At the PBEsol, harmonic level, CaNi$_2$As$_2$ (I4/mmm, #139) (element: Ni) shows a lowest optical phonon at Γ (negative if imaginary) by PBEsol of 38 cm⁻¹, a highest phonon at Γ without the LO shift by PBEsol of 252 cm⁻¹, a lowest phonon among the waves that double the cell (negative if imaginary) by PBEsol of 45 cm⁻¹, a most imaginary phonon (negative, or 0 if there is none) by PBEsol of 0 cm⁻¹, a top of the phonon spectrum by PBEsol of 254 cm⁻¹ and a mean phonon frequency by PBEsol of 168 cm⁻¹.
According to PBEsol, harmonic, Tl2SrTa2O7 (C2/m) has a lowest optical phonon at Γ (negative if imaginary) by PBEsol of 38 cm⁻¹, a highest phonon at Γ without the LO shift by PBEsol of 750 cm⁻¹, a lowest phonon among the waves that double the cell (negative if imaginary) by PBEsol of -76 cm⁻¹, a most imaginary phonon (negative, or 0 if there is none) by PBEsol of -76 cm⁻¹ and a top of the phonon spectrum by PBEsol of 900 cm⁻¹.
At the PBEsol, harmonic level, HfIrSn (F-43m) shows a lowest optical phonon at Γ (negative if imaginary) by PBEsol of 140 cm⁻¹, a highest phonon at Γ without the LO shift by PBEsol of 158 cm⁻¹, a lowest phonon among the waves that double the cell (negative if imaginary) by PBEsol of 68 cm⁻¹, a most imaginary phonon (negative, or 0 if there is none) by PBEsol of 0 cm⁻¹, a top of the phonon spectrum by PBEsol of 175 cm⁻¹ and a mean phonon frequency by PBEsol of 123 cm⁻¹.
According to PBEsol, harmonic, Ba$_2$P$_2$S$_6$ (P2$_1$/c, #14) has a lowest optical phonon at Γ (negative if imaginary) by PBEsol of 51 cm⁻¹, a highest phonon at Γ without the LO shift by PBEsol of 596 cm⁻¹, a lowest phonon among the waves that double the cell (negative if imaginary) by PBEsol of 31 cm⁻¹, a most imaginary phonon (negative, or 0 if there is none) by PBEsol of 0 cm⁻¹, a top of the phonon spectrum by PBEsol of 611 cm⁻¹ and a mean phonon frequency by PBEsol of 233 cm⁻¹.